Calculated properties

compound  case  theory  remark  result
CH3C(O)O* + O* → CH2C(O)O* + OH* on Ir(100)  -  harmonic transition-state theory on r2SCAN+rVV10//rev-vdW-DF2  the same calculation in rev-vdW-DF2 missed its lab check on barriers; the barrier may be too low, as DFT didn't follow the whole path  log10 of the reverse reaction rate per site in s⁻¹ at unit coverages and 300 °C 0.7
subsurface interstitial O under the stepped Rh(211) surface  the most weakly bound atom of an adsorbed layer of 9.9 O atoms/nm² (7 per cell), with the others left on the surface, most stable site up to 2.15 Å deep  RPBE on rescaled rev-vdW-DF2 geometries  the same calculation in rev-vdW-DF2 missed its lab check on pure metals; metastable, as a structure with another adatom moved lies lower  energy difference ΔE with respect to O at the surface adsorption site 1.37 eV
transition state in the aqueous cleavage of the Ge-H bond of GeH(SiH3)2-H (a cluster model of SiGe) by HF2⁻ with NH4⁺  3 further explicit waters, etchant at 1 mol/L, its parts already together, direct path with no adduct; at this point: Ge-F forms, Ge-H breaks and H transfer  ωB97M-V/SMD//B3LYP-D4  -  Wiberg bond order between the central Ge and the leaving H 0.40; intrinsic atomic orbital partial charge on the central germanium atom 0.34 e; intrinsic atomic orbital (IAO) charge of the departing hydrogen -0.23 e; Ge-F Wiberg bond order (forming bond) 0.30
B2H6 adsorbed on Si(100)-(2×1), with one F on each dimer atom  coverage 0.85 per nm², intact  RPBE-D3//r2SCAN+rVV10  not checked against measurements  adsorption energy (negative if bound) -0.18 eV
rearranged, initially bare monoclinic HfO2(001) surface at an adsorbed HBr coverage of 8.5 nm⁻²  removal of one surface atom as H2O(g), 1.05 nm² cell  HSE06//r2SCAN+rVV10  not checked against measurements; a rebuilt layer, which a real surface needn't reach; an upper bound  lowest removal energy found among the sites, with any ligands supplied by the surface 1.03 eV
TiCl3F + HF → TiCl2F2 + HCl (gas-phase protonolysis)  -  ωB97M-V//ωB97X-D3(BJ)  this method missed its lab check on transition metals' reaction enthalpies  enthalpy of reaction at 298 K -29.9 kJ mol⁻¹; Gibbs free energy of reaction at 100 °C and 1 bar -32.1 kJ mol⁻¹; Gibbs free energy of reaction at 200 °C and 1 bar -32.8 kJ mol⁻¹; Gibbs free energy of reaction at 300 °C and 1 bar -33.4 kJ mol⁻¹; Gibbs free energy of reaction at 400 °C and 1 bar -34.1 kJ mol⁻¹
(101)-oriented alpha-cristobalite SiO2 with a silanol number of 4.9 OH/nm2 (all single silanols)  reaction O-Zr(NEtMe)3* + N2H4 → O-Zr(NEtMe)2(NHNH2)* + HNEtMe (co-reactant's ligand exchange; following O-H* + Zr(NEtMe)4 → O-Zr(NEtMe)3* + HNEtMe; the grafted Zr is bonded to one O and one OH of the surface), 1.63 nm² cell  HSE06-D3(BJ)//r2SCAN+rVV10  not checked against measurements; other bonds change too  net energy change from isolated reactants to isolated products -1.34 eV; reaction energy ΔEr before product desorption, referenced to the separated reactants -1.22 eV
the aqueous cleavage of the Ge-O bond of Ge(OGeH3)(OH)2-OGeH3 (a cluster model of GeO2) by acid hydrolysis with H3O⁺  3 further explicit waters, etchant at 1 mol/L, associative path  PBE0-D3(BJ)/SMD//B3LYP-D4  this method missed its lab check; probably too high, as the hydronium must stay beside the bond  overall free-energy barrier ΔG‡ (25 °C, largest climb from the reactants or any earlier minimum) 46.1 kJ mol⁻¹; common logarithm of the transition-state theory (TST) rate per bond per second in 1 molar etchant at 25 °C 4.7
amorphous In-Zn-O with In:Zn = 1:2  Zn atom (bonded to 4 O; 3.54 Å from the defect) at an O vacancy holding two H (charge +2; as one H on metal and a hydroxyl; the missing O was bonded to 1 In and 3 Zn; nearest metals Zn at 1.7 Å, In at 1.9 Å, Zn at 2.2 Å, Zn at 2.7 Å and In at 3.3 Å)  r2SCAN  not checked against measurements; a learned potential made the glass; without the cell's charged background, about 0.2 eV higher per unit of positive charge; with the core hole its sign may differ  initial-state ΔBE(Zn 1s) vs. the Zn mean in the defect-free film 0.24 eV; initial-state contribution to the Zn 1s binding energy shift, referenced to the same atom with no defect present 0.24 eV
gallium mononitride  complex of manganese replacing gallium and zinc replacing gallium, charge -1, spin 2, about Cs symmetry  DD-PBE0 on HSE06 geometries  -  sum of Ga atomic spin populations 0.11 electrons; sum of Mn atomic spin populations 3.77 electrons; sum of N atomic spin populations 0.12 electrons; sum of Zn atomic spin populations 0.00 electrons
reaction Co(tmeda)Cl* → CoCl* + tmeda* on Co/Si-terminated CoSi(100)  tmeda: tetramethylethylenediamine  r2SCAN+rVV10//rev-vdW-DF2  the same calculation in rev-vdW-DF2 missed its lab check; the energy of spin polarization is rev-vdW-DF2's; the slab's lower magnetic state isn't used  Ea from the adsorbed reactant 0.81 eV
amorphous In-Zn-O with In:Zn = 1:1  O atom (bonded to 2 In and 2 Zn at 1.97 to 2.36 Å), defect-free, quenched sample 6  LAK on r2SCAN geometries  such values missed their lab check; a learned potential made the glass  ¹⁷O quadrupole coupling C_Q (eQV_zz/h) 2.58 MHz